According to DFT-PBEsol, trigonal Cd2CaO3 (#164) has an E_f of -1.74 eV per atom.

At the optB86b-vdW level, tetragonal SnLaAl (#129) shows a calculated band gap of 0.00 eV.